Computed values

gaseous ZrCpMe⁺, doublet, cation of: (cyclopentadienyl)(methyl)zirconium
functional: ωB97X-D3(BJ)
Hirshfeld charge on the Zr atom: 0.85 e
Hirshfeld charge on the cyclopentadienyl ligand: 0.22 e
Hirshfeld charge on the methyl ligand: -0.08 e
Hirshfeld spin population on the Zr atom: 0.88
Hirshfeld spin population on the cyclopentadienyl ligand: 0.10
Hirshfeld spin population on the methyl ligand: 0.01

gaseous ZrF3Cl⁺, doublet, cation of: chlorotrifluorozirconium
functional: ωB97X-D3(BJ)
Hirshfeld charge on the Zr atom: 1.19 e
Hirshfeld charge on each F atom: -0.20 e
Hirshfeld charge on the Cl atom: 0.40 e
Hirshfeld spin population on the Zr atom: 0.03
Hirshfeld spin population on each F atom: 0.00
Hirshfeld spin population on the Cl atom: 0.96

gaseous ZrCpCl2, name: dichloro(cyclopentadienyl)zirconium
functional: ωB97X-D3(BJ)
Hirshfeld charge on the Zr atom: 0.46 e
Hirshfeld charge on the cyclopentadienyl ligand: 0.03 e
Hirshfeld charge on each Cl atom: -0.24 e
Hirshfeld spin population on the Zr atom: 0.86
Hirshfeld spin population on the cyclopentadienyl ligand: 0.11
Hirshfeld spin population on each Cl atom: 0.01

gaseous Zr(NCO)4⁺, doublet, cation of: tetrakis(isocyanato)zirconium
functional: ωB97X-D3(BJ)
Hirshfeld charge on the Zr atom: 1.07 e
least positive Hirshfeld charge on one isocyanato ligand: -0.12 e
most positive Hirshfeld charge on one isocyanato ligand: 0.09 e
Hirshfeld spin population on the Zr atom: -0.03
lowest Hirshfeld spin population on one isocyanato ligand: 0.00
highest Hirshfeld spin population on one isocyanato ligand: 0.52